Within PBE+D3, a neutral vacancy on the Ge sublattice (VGe) (site 1 of 5) in SiGe$_{5}$N$_{8}$ (space group No. 6) (28-atom cell, from the pure elements) (remark: doubtful: it includes the strain energy of another functional's geometry) is found to have a defect formation enthalpy ΔH$_{f}$ of 8.00 eV. A neutral Al-on-Cu antisite defect (AlCu) in fluorite-type Al$_{2}$Cu (space group No. 225) (24-atom cell, Al-rich) was studied in PBEsol+D3(BJ) (remark: doubtful: it includes the strain energy of another functional's geometry), where its defect formation enthalpy ΔH$_{f}$ equals 0.79 eV. Within GGA-PBEsol, a neutral Bi-on-Te antisite defect (BiTe) (site 7 of 9) in a sheet of Bi$_{5}$SbTe$_{9}$ (30-atom cell, from the pure elements) is found to have a defect formation enthalpy ΔH$_{f}$ of 1.17 eV. A neutral vacancy on the Ga sublattice (VGa) (5-fold site) in LaCuGa$_{3}$ (space group No. 107) (25-atom cell, from the pure elements) was studied in r²SCAN, where its defect formation enthalpy ΔH$_{f}$ equals 1.87 eV. Within PBE+D3(BJ), V_Te^0 in In4TeSeS2 (space group P3m1, #156) (32-atom supercell, -1.5% in-plane biaxial strain, (0001)-oriented in the ordered crystal's frame, pure-element reservoirs) is found to have a defect formation enthalpy ΔH$_{f}$ of 1.04 eV. Within GGA-PBE, a neutral vanadium-on-Ta antisite defect in Ta$_{2}$VOs (space group No. 225) (32-atom cell, from the pure elements) is found to have a defect formation enthalpy ΔH$_{f}$ of 0.23 eV. A neutral Si vacancy (site 4 of 4) in SiGe (space group P1) (32-atom cell, Si-rich) was studied in GGA-PBEsol, where its defect formation enthalpy ΔH$_{f}$ equals 2.54 eV. Within PET-OMat-S (machine-learned potential), a neutral vacancy on the Te sublattice (VTe) (next to 3 Ga and 3 Ge) in Ge$_{2}$SbGaTe$_{5}$ (space group No. 156) (36-atom cell, from the pure elements) (remark: doubtful: it includes the strain energy of another functional's geometry) is found to have a defect formation enthalpy ΔH$_{f}$ of 1.10 eV. A neutral Al-on-In antisite defect (AlIn) (next to 4 Al, 4 In and 4 Zr) in Zr$_{2}$In$_{3}$Al$_{3}$ (space group No. 115) (32-atom cell, from the pure elements) was studied in GGA-PBE, where its defect formation enthalpy ΔH$_{f}$ equals -0.38 eV. A neutral Sn vacancy (site 3 of 4) in Sn4GeSi7 (space group Pm) (24-atom cell, from the pure elements) was studied in PET-OMat-S (machine-learned potential), where its defect formation enthalpy ΔH$_{f}$ equals 2.51 eV. A neutral vacancy on the Ta sublattice (VTa) (site 3 of 3) in Ta$_{2}$NbN$_{3}$ (space group No. 25) (24-atom cell, from the pure elements) was studied in MACE-MPA-0 (machine-learned potential), where its defect formation enthalpy ΔH$_{f}$ equals 2.22 eV. A neutral S-on-Sn antisite in TiSnS3Se (space group P3m1) (24-atom cell, from the pure elements) was studied in PBE+D3(BJ), where its defect formation enthalpy ΔH$_{f}$ equals 1.96 eV. Within DFT-LDA, a neutral vacancy on the Si sublattice (VSi) (site 3 of 10) in GeCSi$_{10}$ (space group No. 1) (36-atom cell, from the pure elements) (remark: doubtful: it includes the strain energy of another functional's geometry) is found to have a defect formation enthalpy ΔH$_{f}$ of 3.06 eV. Within r²SCAN, a neutral vacancy on the Mg sublattice (VMg) in MgZn$_{2}$O$_{3}$ (space group No. 186) (48-atom cell, from the pure elements) is found to have a defect formation enthalpy ΔH$_{f}$ of 8.76 eV. Within PET-OMat-S (machine-learned potential), a neutral W-on-Te antisite defect (WTe) (site 1 of 3) in WMoSTe$_{3}$ (space group No. 164) (36-atom cell, from the pure elements) (remark: doubtful: it includes the strain energy of another functional's geometry) is found to have a defect formation enthalpy ΔH$_{f}$ of 4.15 eV. Within GGA-PBEsol, a neutral Se-on-Ge antisite in rhombohedral GeSe (space group R3m) (32-atom cell, Se-rich) is found to have a defect formation enthalpy ΔH$_{f}$ of 0.81 eV.